compound; case; theory; remark; Arrhenius activation energy at 250 °C, relative to the adsorbed state [eV]; log k (base 10, k in s⁻¹) for the surface reaction from the adsorbed state at 250 °C; log10 of the back-reaction rate constant in s⁻¹ at 250 °C; log10 of the reactive sticking probability at 250 °C
amorphous SiO2 surface with an OH density of 4.1 nm⁻²; "reaction [C4H9O3P]H* + Ru(EtCp)(dmpd) → [C4H9O3P]Ru(EtCp)* + Hdmpd (Ru(EtCp)(dmpd) = (2,4-dimethylpentadienyl)(ethylcyclopentadienyl)ruthenium) at a full inhibitor layer of butylphosphonic acid (bound by BuPO3H2 + OH* → PC4H10O3* + H2O; 3.4 per nm²), less one molecule per cell,, 1.45 nm² periodic slab, gas held at 10 Pa"; transition-state theory on HSE06-D3(BJ)//r²SCAN+rVV10; "not checked against measurements; from a constrained structure, not a true saddle; one patch of a glass that a learned potential made; the slab has a lower form; with estimated vibrations"; 1.09; 2.9; 3.1; -7.6